SrTl5 (P-62m) was studied in r²SCAN, where its spectral bandwidth of optical hyperbolicity equals 0.00 eV, its CIELAB chroma equals 2, its L* equals 91, its redness (a*) equals 0.00, its b* equals 2 and its minimum principal-axis plasma energy ħω_p,min equals 4.89 eV.
PtLi2H (R-3m) was studied in r²SCAN, where its room-temperature resistivity equals 7 μΩ-cm.